According to PBEsol, In$_{2}$GaAlS$_{5}$O [Cm] (-3.6% [010] uniaxial strain) has an energy difference ΔE with respect to the unstrained lattice of 10.10 meV per atom and a uniaxial normal stress (compression negative) of -4.813 GPa.